Calculated properties

compound, symmetry, functional, electron band mass [m_0]
In2Ga3P4As, "Cm, #8", DFT-r2SCAN, 0.09
Sr2CdPAs, "Cmc2_1, #36", DFT-r2SCAN, 0.16